Calculations on hydroxylated monoclinic ZrO2(-111), with 4.5 bridging OH per nm², after replacing 4.5 OH per nm² by F (1.33 nm² cell) with HSE06//r²SCAN+rVV10 yield a surface-modification-induced change in vacuum level relative to the electrostatic potential at the slab center of 0.86 eV.

Calculations on Si(110), with one H on each top Si atom, after replacing 0.8 H per nm² by Cl (1.25 nm² cell) with r²SCAN+rVV10 (remark: this method missed its lab check on level shifts) yield a surface-modification-induced change in vacuum level relative to the electrostatic potential at the slab center of 0.17 eV.

Calculations on initially clean amorphous HfO₂ with 0.8 O atoms per nm² replaced by S (1.20 nm² slab cell) with HSE06//r²SCAN+rVV10 (remark: one patch of a glass that a learned potential made) yield a surface-modification-induced change in vacuum level relative to the electrostatic potential at the slab center of 0.06 eV.

Calculations on a rearranged form of amorphous Al2O3 with F, after adsorbing 7.2 HF per nm² (1.11 nm² cell) with HSE06//r²SCAN+rVV10 (remark: a rebuilt layer, which a real surface needn't reach; one patch of a glass that a learned potential made) yield a surface-modification-induced change in vacuum level relative to the electrostatic potential at the slab center of -0.16 eV.

With r²SCAN+rVV10, we obtain for initially bare Si0.5Ge0.5(100), with buckled dimers (p(2×2)), after adsorbing 1.6 HCl per nm² (1.23 nm² slab cell) (remark: one random arrangement of the alloy; this method missed its lab check on level shifts) a surface-modification-induced change in vacuum level relative to the electrostatic potential at the slab center of 0.26 eV.

Calculations on Ge(111) with one H on every top Ge atom after H→I exchange of 2.4 per nm² (1.25 nm² slab cell) with rev-vdW-DF2//r²SCAN+rVV10 (remark: r2SCAN+rVV10 missed its lab check on level shifts) yield a surface-modification-induced change in vacuum level relative to the electrostatic potential at the slab center of 0.57 eV.

With r²SCAN+rVV10, we obtain for fluorinated ZnO(0001) (wurtzite, starting from 5.6 bridging F/nm², 0.9 O/nm² removed, 2 F added per removed O) (1.08 nm² slab cell) (remark: a rebuilt layer, which a real surface needn't reach; the polar slab has an unscreened field) a surface-modification-induced change in vacuum level relative to the electrostatic potential at the slab center of 0.19 eV.

Calculations on the (111) surface of cubic bixbyite In₂O₃, initially clean, after substitution of 2 Cl for each of 3.4 O atoms per nm² (1.78 nm² slab cell) with rev-vdW-DF2//r²SCAN+rVV10 (remark: a rebuilt layer, which a real surface needn't reach) yield a surface-modification-induced change in vacuum level relative to the electrostatic potential at the slab center of 0.65 eV.

Calculations on a rearranged F-bearing amorphous SiO₂ surface in which 2.8 O atoms per nm² have each been replaced by 2 F (1.45 nm² slab cell) with HSE06//r²SCAN+rVV10 (remark: one patch of a glass that a learned potential made) yield a surface-modification-induced change in vacuum level relative to the electrostatic potential at the slab center of 0.03 eV.

Calculations on GaN(0001), with NH2 on three in four of the top Ga atoms and NH3 on the rest, after replacing 5.7 NH2 per nm² by F (1.05 nm² cell) with r²SCAN+rVV10 (remark: the polar slab has an unscreened field) yield a surface-modification-induced change in vacuum level relative to the electrostatic potential at the slab center of 1.03 eV.

Calculations on 2D MoS₂ (one monolayer thick) after uptake of 8.6 H atoms per nm² (1.40 nm² slab cell) with rev-vdW-DF2//r²SCAN+rVV10 (remark: a rebuilt layer, which a real surface needn't reach) yield a surface-modification-induced change in vacuum level relative to the electrostatic potential at the slab center of -0.38 eV.

Calculations on hydroxylated rutile SnO2(110), with 4.7 terminal OH and 4.7 bridging OH per nm², after replacing 7.0 OH per nm² by Cl (1.29 nm² slab cell) with rev-vdW-DF2//r²SCAN+rVV10 (remark: sensitive to the slab's thickness) yield a surface-modification-induced change in vacuum level relative to the electrostatic potential at the slab center of 1.02 eV.

Calculations on initially bare rutile TiO2(110), after adsorbing 0.9 HBr per nm² (1.15 nm² cell) with HSE06//r²SCAN+rVV10 (remark: sensitive to the slab's thickness) yield a surface-modification-induced change in vacuum level relative to the electrostatic potential at the slab center of 0.15 eV.

With RPBE//r²SCAN+rVV10, we obtain for initially bare InP(110), after adsorbing 8.2 HCl per nm² (1.47 nm² cell) (remark: a rebuilt layer, which a real surface needn't reach; r2SCAN+rVV10 missed its lab check on level shifts) a surface-modification-induced change in vacuum level relative to the electrostatic potential at the slab center of 0.84 eV.

With RPBE//r²SCAN+rVV10, we obtain for the AlN(10-10) surface carrying 19.4 adsorbed hydrogen atoms per nm², with no adsorbates beforehand (0.93 nm² slab cell) (remark: a rebuilt layer, which a real surface needn't reach) a surface-modification-induced change in vacuum level relative to the electrostatic potential at the slab center of 1.26 eV.

Calculations on β-Si3N4(0001) with 6.0 NH2 and 6.0 NH per nm², after adsorbing 4.0 HF per nm² (1.50 nm² cell) with HSE06//r²SCAN+rVV10 yield a surface-modification-induced change in vacuum level relative to the electrostatic potential at the slab center of 0.73 eV.